Calculated properties

Compound & System & Theory & Remark & Result \\
\hline
bond scission of adsorbed SiHN(CH$_3$)$_2$ that gives N(CH$_3$)$_2$* and SiH* on the Si-terminated (110) surface of Mo$_5$Si$_3$ & - & rev-vdW-DF2 & this method missed its lab check & forward barrier E$_a$,fwd, referenced to the adsorbed reactant 0.98 eV \\
bond scission of adsorbed AlH(CH$_3$O) that gives AlH* and CH$_3$O* on the Al-terminated (110) surface of Al$_3$Ta & - & RPBE//rev-vdW-DF2 & the saddle has no imaginary mode on a rigid slab; the top lies below the separated reactants or products & forward barrier E$_a$,fwd, referenced to the adsorbed reactant 0.60 eV \\
dissociation of adsorbed CH$_3$CHCH$_2$ into CH$_3$CHCH* and H* on Al-terminated RuAl(100) & - & r²SCAN+rVV10//rev-vdW-DF2 & the same calculation in rev-vdW-DF2 missed its lab check & forward barrier E$_a$,fwd, referenced to the adsorbed reactant 1.05 eV; transition-state energy referenced to the vapor-phase reactant 0.33 eV \\
bond scission of adsorbed CF$_3$C(O)O that gives CF$_2$C(O)O* and F* on iridium (111) & - & optB88-vdW//rev-vdW-DF2 & the same calculation in rev-vdW-DF2 missed its lab check; the barrier may be too low, as DFT didn't follow the whole path & forward barrier E$_a$,fwd, referenced to the adsorbed reactant 1.39 eV \\
the reaction CO* → C* + O* on Mo(111) & - & r²SCAN+rVV10//rev-vdW-DF2 & the same calculation in rev-vdW-DF2 missed its lab check & forward barrier E$_a$,fwd, referenced to the adsorbed reactant 0.66 eV; transition-state energy referenced to the vapor-phase reactant -1.53 eV \\
scission of surface-bound CH$_3$C into surface-bound CH$_3$ and a carbon adatom on the Ni/Si termination of NiSi(111) & - & RPBE//rev-vdW-DF2 & - & forward barrier E$_a$,fwd, referenced to the adsorbed reactant 2.19 eV \\
splitting of adsorbed Ta(NH$_3$)I into adsorbed Ta(NH$_3$) and one iodine adatom on the nitrogen-terminated (10$\bar{1}$1) plane of epsilon-phase TaN & - & rev-vdW-DF2 & this method missed its lab check & forward barrier E$_a$,fwd, referenced to the adsorbed reactant 0.25 eV \\
surface reaction CH$_2$NH$_2$_ads → CHNH$_2$_ads + H_ads on RhAl(110), Al/Rh termination & - & RPBE//rev-vdW-DF2 & - & forward barrier E$_a$,fwd, referenced to the adsorbed reactant 0.72 eV \\
reaction CHCHCHC* → CHCHCH* + C* on the Si-terminated tetragonal MoSi$_2$(112) surface & - & RPBE//rev-vdW-DF2 & - & forward barrier E$_a$,fwd, referenced to the adsorbed reactant 1.98 eV \\
surface reaction CH$_3$NC_ads → CH$_2$NC_ads + H_ads on CoAl(110), Al/Co termination & - & rev-vdW-DF2 & this method missed its lab check & forward barrier E$_a$,fwd, referenced to the adsorbed reactant 1.14 eV \\
dissociation of SiCl$_3$N(C(CH$_3$)(NCH(CH$_3$)$_2$))(CH(CH$_3$)$_2$)* into iPr-amd* and SiCl$_3$* on Si-terminated NiSi$_2$(111) & iPr-amd: N,N'-diisopropylacetamidinate & RPBE//rev-vdW-DF2 & a lower, chelated state may have been missed; the saddle is mainly another motion than the bond's breaking; the reactant is unbound in this method, so this means little & forward barrier E$_a$,fwd, referenced to the adsorbed reactant 1.55 eV \\
CH$_3$CCH_ad → CH$_3$CC_ad + H_ad on RhSi(011) (MnP-type, Si-terminated, axes b < a < c) & - & RPBE//rev-vdW-DF2 & - & forward barrier E$_a$,fwd, referenced to the adsorbed reactant 1.28 eV; transition-state energy referenced to the vapor-phase reactant -0.02 eV \\
dissociation of adsorbed AlClI into AlCl* and I* on Al-terminated θ-CuAl$_2$(001) & - & optB88-vdW//rev-vdW-DF2 & the same calculation in rev-vdW-DF2 missed its lab check; the saddle has no imaginary mode on a rigid slab & forward barrier E$_a$,fwd, referenced to the adsorbed reactant 0.32 eV \\
SiH$_2$F* dissociation to SiH$_2$* + F* over the Ru/Si-terminated CsCl-type RuSi(110) slab & - & RPBE//rev-vdW-DF2 & - & forward barrier E$_a$,fwd, referenced to the adsorbed reactant 0.96 eV \\
reaction Ru(cyclo[C(CH(CH2)(CH3))CHCHC(CH3)CHCH])(chd)* → Ru(chd)* + cyclo[C(CH(CH2)(CH3))CHCHC(CH3)CHCH]* on Ru(10-15) & chd: 1,3-cyclohexadiene & optB88-vdW//rev-vdW-DF2 & the same calculation in rev-vdW-DF2 missed its lab check; the barrier may be too low, as DFT didn't follow the whole path & forward barrier E$_a$,fwd, referenced to the adsorbed reactant 0.06 eV \\
surface reaction CH$_3$N_ads → CH$_3$_ads + N_ads on Ti$_5$Si$_3$(0001), Si/Ti termination & - & r²SCAN+rVV10//rev-vdW-DF2 & the same calculation in rev-vdW-DF2 missed its lab check; run without spin, with rev-vdW-DF2's change with spin added; the program warned about an electronic state & forward barrier E$_a$,fwd, referenced to the adsorbed reactant 1.49 eV \\
the reaction cyclo[CH2CH2CH2CH2CHCH]* → cyclo[CH2CH2CH2CHCHCH]* + H* on Al-terminated Al3Ti(110) & - & optB88-vdW//rev-vdW-DF2 & the same calculation in rev-vdW-DF2 missed its lab check & forward barrier E$_a$,fwd, referenced to the adsorbed reactant 1.13 eV; transition-state energy referenced to the vapor-phase reactant 0.49 eV \\
reaction Sc(Me-amd)* → Sc(CH3NC(CH3)NCH2)* + H* on Sc/Si-terminated ScSi(010) (axes c < a < b) & Me-amd: N,N'-dimethylacetamidinate & RPBE//rev-vdW-DF2 & the program warned about an electronic state; the barrier may be too low, as DFT didn't follow the whole path & forward barrier E$_a$,fwd, referenced to the adsorbed reactant 1.10 eV \\
the reaction SiH2F* → SiHF* + H* on Si-terminated tetragonal WSi2(112) & - & RPBE//rev-vdW-DF2 & - & forward barrier E$_a$,fwd, referenced to the adsorbed reactant 0.62 eV \\
the reaction SiClCH3* → CH3* + SiCl* on Si-terminated ZrSi2(021) (axes c < a < b) & - & RPBE//rev-vdW-DF2 & - & forward barrier E$_a$,fwd, referenced to the adsorbed reactant 1.42 eV \\
bond scission of adsorbed SiI$_3$N(CH$_3$)$_2$ that gives N(CH$_3$)$_2$* and SiI$_3$* on the Si-terminated (10$\bar{1}$2) surface of NbSi$_2$ & - & optB88-vdW//rev-vdW-DF2 & the same calculation in rev-vdW-DF2 missed its lab check; only an estimate, as no saddle converged; further bonds break past the saddle & forward barrier E$_a$,fwd, referenced to the adsorbed reactant 0.05 eV; transition-state energy referenced to the vapor-phase reactant -1.05 eV \\
surface reaction cyclo[CH$_2$CH$_2$CH$_2$CH$_2$CH$_2$CH$_2$CHCH](ads) → cyclo[CH$_2$CH$_2$CH$_2$CHCH$_2$CH$_2$CHCH](ads) + H(ads) on IrAl(110) with mixed Al/Ir termination & - & r²SCAN+rVV10//rev-vdW-DF2 & the same calculation in rev-vdW-DF2 missed its lab check & forward barrier E$_a$,fwd, referenced to the adsorbed reactant 1.18 eV; transition-state energy referenced to the vapor-phase reactant -0.67 eV \\
dissociation of adsorbed SiH$_3$N(CH$_3$)$_2$ into SiH$_2$N(CH$_3$)$_2$* and H* on Si-terminated Mo$_3$Si(110) & - & rev-vdW-DF2 & this method missed its lab check; the top lies below the separated reactants or products & forward barrier E$_a$,fwd, referenced to the adsorbed reactant 0.13 eV; transition-state energy referenced to the vapor-phase reactant -2.13 eV \\
breakup of surface-bound SiH$_2$Br into surface-bound SiHBr and H fragments on (021)-oriented, Si-terminated C49 TiSi$_2$ (crystal axes chosen so that a < c < b) & - & optB88-vdW//rev-vdW-DF2 & the same calculation in rev-vdW-DF2 missed its lab check; the barrier may be too low, as DFT didn't follow the whole path & forward barrier E$_a$,fwd, referenced to the adsorbed reactant 0.53 eV \\
dissociation of SiCl$_3$N(C(CH$_3$)(NCH(CH$_3$)$_2$))(CH(CH$_3$)$_2$)* into iPr-amd* and SiCl$_3$* on Si-terminated CoSi$_2$(111) & iPr-amd: N,N'-diisopropylacetamidinate & rev-vdW-DF2 & this method missed its lab check; a lower, chelated state may have been missed; a lower path, on which other bonds change too, may exist & forward barrier E$_a$,fwd, referenced to the adsorbed reactant 2.17 eV \\
the reaction WOBr2* → WBr2* + O* on W(110) & - & rev-vdW-DF2 & this method missed its lab check & forward barrier E$_a$,fwd, referenced to the adsorbed reactant 0.32 eV \\
reaction Hf(Cp)* → Hf(cyclo[CCHCHCHCH])* + H* on Si-terminated HfSi(210) (axes b < c < a) & - & rev-vdW-DF2 & this method missed its lab check & forward barrier E$_a$,fwd, referenced to the adsorbed reactant 0.95 eV \\
bond scission of adsorbed Rh(C$_2$H$_5$)Cl$_2$ that gives Rh(C$_2$H$_4$)Cl$_2$* and H* on rhodium (111) & - & rev-vdW-DF2 & this method missed its lab check & forward barrier E$_a$,fwd, referenced to the adsorbed reactant 0.58 eV \\
the reaction SiHCl* → SiH* + Cl* on Si-terminated TaSi2(10-12) & - & optB88-vdW//rev-vdW-DF2 & the same calculation in rev-vdW-DF2 missed its lab check & forward barrier E$_a$,fwd, referenced to the adsorbed reactant 0.58 eV \\
dissociation of adsorbed Co(CH$_2$CHCH$_2$) into adsorbed Co(CH$_2$CHCH) and H on Co/Si-terminated CoSi(100) at a preadsorbed Si coverage of 15.4 nm⁻² & lateral cell area: 1.17 nm² & optB88-vdW//rev-vdW-DF2 & the same calculation in rev-vdW-DF2 missed its lab check on clean surfaces' barriers; the surface itself rearranges; the layer rearranges into a higher form than its reference, and a lower one may exist; the barrier may be too low, as DFT didn't follow the whole path & forward barrier E$_a$,fwd, referenced to the adsorbed reactant 1.33 eV; reverse E$_a$ relative to isolated adsorbed products 1.18 eV \\
the reaction MoCl4* → MoCl3* + Cl* on Mo/N-terminated β-Mo2N(001) & - & RPBE//rev-vdW-DF2 & it probably has a faster way to split & forward barrier E$_a$,fwd, referenced to the adsorbed reactant 0.64 eV; transition-state energy referenced to the vapor-phase reactant -3.17 eV \\
*Al(CH$_3$CH(CH$_2$)CH$_3$)2(Me-amd) → *Al(CH$_3$CH(CH$_2$)CH$_3$)2 + *Me-amd over Al$_3$Sc(111) (Al/Sc-terminated) & Me-amd: N,N'-dimethylacetamidinate & rev-vdW-DF2 & this method missed its lab check & forward barrier E$_a$,fwd, referenced to the adsorbed reactant 0.22 eV; transition-state energy referenced to the vapor-phase reactant -1.37 eV \\